Simulation summary

r2SCAN+rVV10 gives the reaction O-AlMe(OiPr)* + H2O → O-Al(OH)(OiPr)* + CH4 (co-reactant's ligand exchange; following O-H* + AlMe2(OiPr) → O-AlMe(OiPr)* + CH4; the grafted Al is bonded to two O of the surface) on (-111) surface of monoclinic ZrO2, hydroxylated with 4.5 bridging OH per nm² (lateral cell size 1.33 nm²) a product bond length r(Al–O) for the newly formed bond of 1.75 Å.